Q: What does r²SCAN ΔSCF on HSE06 geometries give for an O atom (bonded to 1 Ga at 1.89 Å, 1 Zn at 2.19 Å and 2 In at 2.22 to 2.25 Å; 6.9 Å into the amorphous InGaZnO4 from the interface) in a stack of amorphous SiO2 on amorphous InGaZnO4 (model 2) (remark: atoms' shifts narrowly missed their lab check; one small model of the interface)?
A: The ΔE$_B$(O 1s) referenced to the average line position inside the a-InGaZnO$_4$ layer is -0.15 eV.

Task: estimate the LAK ΔSCF on r²SCAN geometries result for an O atom (neighbours Ga at 1.82 Å (which has 5 O), Ga at 1.92 Å (4 O), Zn at 1.97 Å (4 O); 2.48 Å from the defect) at interstitial H (charge -1; as H on metal; nearest metals Ga at 1.6 Å, In at 2.0 Å, Ga at 2.9 Å, Ga at 3.1 Å and Ga at 3.1 Å) in low-density non-crystalline InGaZnO$_4$ (mass density 5.24 g/cm³) (remark: not checked against measurements; a learned potential made the glass; usually not the lowest form at this charge; without the cell's charged background, about 0.2 eV higher per unit of positive charge).
Answer: ΔE$_B$(O 1s) with respect to the pristine-film O average -0.12 eV

Q: What does PBEsol ΔSCF on r²SCAN geometries give for a missing O atom in cubic Y$_2$O$_3$ [Ia$\bar{3}$] (charge 0, atom: O with 4 Y at 2.25 to 2.34 Å, 4.6 Å from the defect) (remark: such values missed their lab check)?
A: The ΔE$_B$(O 1s) relative to the perfect crystal is 0.04 eV.

Q: What does PBEsol ΔSCF on HSE06 geometries give for an O atom (bonded to 2 Hf at 1.93 to 1.94 Å with an angle of 144°; 2.6 Å into the amorphous HfO2 from the interface) in a stack of HfO2 on GaAs(110) (remark: atoms' shifts narrowly missed their lab check; one small model of the interface)?
A: The ΔE$_B$(O 1s) referenced to the average line position inside the a-HfO$_2$ layer is -0.77 eV, the initial-state (IS) term of the O 1s core-level shift (CLS) with the mean line inside the amorphous HfO$_2$ taken as zero is -0.67 eV and the O 1s final-state shift vs. the mean BE inside the a-HfO$_2$ layer is -0.10 eV.

Q: What does PBEsol ΔSCF on r²SCAN geometries give for a Be atom occupying an In lattice site in c-In$_2$O$_3$ (charge -1, on the In site with 6 O at 2.13 to 2.23 Å, atom: O with 3 In at 2.06 to 2.14 Å, 3.1 Å from the defect) (remark: such values missed their lab check)?
A: The ΔE$_B$(O 1s) relative to the perfect crystal is -1.09 eV.

Task: estimate the r²SCAN ΔSCF result for an O atom (neighbours Ga at 1.80 Å (which has 4 O), Zn at 1.88 Å (4 O), Zn at 1.93 Å (5 O)) in amorphous Ga-Zn oxide (Ga:Zn = 1:2) (defect-free, quenched sample 2) (remark: not checked against measurements; a learned potential made the glass).
Answer: ΔE$_B$(O 1s) with respect to the pristine-film O average -0.45 eV

Task: estimate the r²SCAN ΔSCF on r²SCAN+rVV10 geometries result for an O atom (in C2H4O; bonded to C, and to Si of the surface) of reacted MeCHO (inserted into a surface Si-N bond) on a-Si$_3$N$_4$ with 4.3 NH$_2$/nm² and 4.3 NH/nm² (θ = 0.86 nm⁻²) (remark: not checked against measurements; one small patch, and a learned potential made the glass; the surface is metastable, as it has a lower form; other products may be lower).
Answer: core-level O 1s binding-energy shift (relative to O bonded to C in gaseous MeCHO) -3.10 eV, initial-state part of the O 1s shift (relative to O bonded to C in gaseous MeCHO) -1.15 eV and final-state (screening) part of the O 1s shift (relative to O bonded to C in gaseous MeCHO) -1.95 eV

Q: What does r²SCAN ΔSCF on r²SCAN+rVV10 geometries give for an O atom (bonded to S, and to Al of the surface) of intact adsorbed SO2 on clean RuAl(110) (θ = 1.00 nm⁻²) (remark: not checked against measurements)?
A: The ΔBE(O 1s) vs. O bonded to S in SO$_2$(g) (adsorbate-free surface work function Φ added) is -4.94 eV, the O 1s CLS in the initial-state approximation, relative to O bonded to S in gas-phase SO$_2$, after addition of the adsorbate-free slab's work function is -1.08 eV and the final-state component ΔE$_{final}$ of the O 1s shift from O bonded to S in SO$_2$ gas, after addition of the work function of the surface without adsorbate is -3.86 eV.

Q: What does RPBE ΔSCF on r²SCAN+rVV10 geometries give for an O atom (bonded to Mo) of intact adsorbed MoO2Cl2 on Ru(0001) with a quarter monolayer of atomic oxygen adsorbed at hcp hollows in a (2×2) arrangement (θ = 0.99 nm⁻²) (remark: not checked against measurements; at best metastable, as a reacted form is lower)?
A: The ΔBE(O 1s) vs. O bonded to Mo in MoO$_2$Cl$_2$(g) (adsorbate-free surface work function Φ added) is -3.42 eV.

Q: What does r²SCAN ΔSCF on HSE06 geometries give for an O atom (bonded to 2 In at 2.19 to 2.22 Å and 2 Hf at 2.28 to 2.35 Å; 0.3 Å into the amorphous In2O3 from the interface) in a stack of amorphous HfO$_2$ on an amorphous In$_2$O$_3$ substrate (remark: atoms' shifts narrowly missed their lab check; one small model of the interface)?
A: The ΔE$_B$(O 1s) referenced to the average line position inside the a-In$_2$O$_3$ layer is 0.32 eV.

Task: estimate the HSE06 ΔSCF on r²SCAN geometries result for an O atom (neighbours Zn at 1.94 Å (which has 4 O), Zn at 1.98 Å (4 O), Zn at 1.99 Å (5 O), Zn at 2.15 Å (4 O); 3.55 Å from the defect) at an O vacancy (charge 0; the missing O was bonded to 4 Zn; nearest metals Zn at 1.5 Å, Zn at 1.9 Å, Zn at 2.2 Å, Zn at 2.3 Å and Zn at 3.3 Å) in amorphous In-Zn oxide (In:Zn = 1:3) (remark: not checked against measurements; a learned potential made the glass; includes a lasting rearrangement of the glass).
Answer: ΔE$_B$(O 1s) with respect to the pristine-film O average -0.22 eV

Q: What does PBEsol ΔSCF on r²SCAN+rVV10 geometries give for an O atom (in ClMoO2; bonded to Mo, and to Hf of the surface) of reacted MoO2Cl2 (split into ClMoO2 (on Hf and O) and Cl (on Hf)) on bare monoclinic HfO2(001) (coverage 0.95 per nm²) (remark: not checked against measurements; the surface is metastable, as it has a lower form; other products may be lower)?
A: The O 1s core-electron binding energy shift (ΔCEBE) relative to O bound to Mo in an isolated MoO$_2$Cl$_2$ molecule is -2.07 eV.

Task: estimate the r²SCAN ΔSCF on r²SCAN+rVV10 geometries result for an O atom (in C5MoO5; bonded to C; one of 3 alike) of reacted Mo(CO)6 (split into C5MoO5 (on W) and CO (on W)) on clean W(110) (θ = 0.88 nm⁻²) (remark: not checked against measurements; other products may be lower).
Answer: O 1s binding energy plus the adsorbate-free surface's work function, minus the 1s binding energy of O bonded to C in gaseous hexacarbonylmolybdenum -2.58 eV, initial-state part of the O 1s shift (relative to O bonded to C in gaseous hexacarbonylmolybdenum, after adding the adsorbate-free surface's work function) -0.23 eV and final-state (screening) part of the O 1s shift (relative to O bonded to C in gaseous hexacarbonylmolybdenum, after adding the adsorbate-free surface's work function) -2.35 eV

Task: estimate the r²SCAN ΔSCF on r²SCAN+rVV10 geometries result for an O atom (bonded to H and O) of intact adsorbed H2O2 on clean Rh(111) (θ = 1.01 nm⁻²) (remark: not checked against measurements; at best metastable, as a reacted form is lower).
Answer: O 1s BE shift from O bonded to H and O in H$_2$O$_2$ vapor, with the adsorbate-free surface's WF added -4.01 eV, initial-state part of the O 1s shift (relative to O bonded to H and O in gaseous H2O2, after adding the adsorbate-free surface's work function) 0.80 eV and final-state (screening) part of the O 1s shift (relative to O bonded to H and O in gaseous H2O2, after adding the adsorbate-free surface's work function) -4.81 eV

Task: estimate the HSE06 ΔSCF result for an O atom (bonded to 2 Si at 1.57 to 1.74 Å with an angle of 154°; 3.5 Å from the defect's centre; 4.7 Å into the amorphous SiO2 from the interface) at an O dangling bond (backed by one Si) (charge -1; 3.1 Å into the amorphous SiO2 from the interface) in a stack of SiO$_2$ on (001) silicon (model 4) (remark: atoms' shifts narrowly missed their lab check; one small model of the interface).
Answer: O 1s core-level shift (CLS) referenced to the same atom in the defect-free cell -2.32 eV

Q: What does PBEsol ΔSCF on HSE06 geometries give for an O atom (bonded to 2 Hf at 1.92 to 1.94 Å with an angle of 152°; 1.1 Å into the amorphous HfO2 from the interface) in a stack of amorphous HfO2 on amorphous SiO2 (remark: atoms' shifts narrowly missed their lab check; one small model of the interface)?
A: The ΔE$_B$(O 1s) referenced to the average line position inside the a-HfO$_2$ layer is -0.54 eV, the initial-state (IS) term of the O 1s core-level shift (CLS) with the mean line inside the amorphous HfO$_2$ taken as zero is -0.62 eV and the O 1s final-state shift vs. the mean BE inside the a-HfO$_2$ layer is 0.08 eV.